Computed values

With r2SCAN+rVV10, we obtain for NaCu2VSe4 (space group Ama2, #40) a mass per unit volume of 4.65 g/cm^3, a formation energy ΔEcp relative to the most competing phases of 32 meV atom⁻¹ and a cohesive energy of 3.83 eV atom⁻¹.